{"formula": "amorphous HfO2 with 6.7×10¹⁴ OH/cm²", "case": "tricarbonyl(trimethylenemethane)ruthenium adsorbed on a full inhibitor layer of aniline (bound by aniline + OH* → C6H6N* + H2O; 4.2 per nm²), less one molecule per cell,, 1.19 nm² surface unit cell, gas-phase pressure of 10 Pa", "xc": "transition-state theory on rev-vdW-DF2//r2SCAN+rVV10", "remark": "not checked against measurements; one patch of a glass that a learned potential made; with estimated vibrations", "log10(equilibrium coverage) of the molecularly adsorbed species at 250 °C, as a fraction of sites and with reactions neglected": -11.5}
{"formula": "bare Ru(0001) surface", "case": "MoCl5 adsorbed on a full inhibitor layer of aniline (bound by aniline → C6H6N* + ½ H2; 1.9 per nm²), 1.57 nm² surface unit cell, gas-phase pressure of 10 Pa", "xc": "transition-state theory on optB88-vdW//r2SCAN+rVV10", "remark": "not checked against measurements; the inhibitors move aside, over an unknown barrier; with estimated vibrations", "log10(equilibrium coverage) of the molecularly adsorbed species at 400 °C, as a fraction of sites and with reactions neglected": 0.0}
{"formula": "amorphous Si3N4 film surface with NH2 and NH site densities of 4.3 and 4.3 nm⁻², respectively", "case": "trimethylaluminium adsorbed, 1.16 nm² surface unit cell, gas-phase pressure of 10 Pa", "xc": "transition-state theory on optB88-vdW//r2SCAN+rVV10", "remark": "not checked against measurements; one patch of a glass that a learned potential made; the slab has a lower form", "log10(equilibrium coverage) of the molecularly adsorbed species at 250 °C, as a fraction of sites and with reactions neglected": -0.3}
{"formula": "bare Cu(111) surface", "case": "diethyl disulfide adsorbed, 0.88 nm² surface unit cell, gas-phase pressure of 10 Pa", "xc": "transition-state theory on optB88-vdW//r2SCAN+rVV10", "remark": "not checked against measurements; crowded by its periodic images", "log10(equilibrium coverage) of the molecularly adsorbed species at 250 °C, as a fraction of sites and with reactions neglected": -2.2}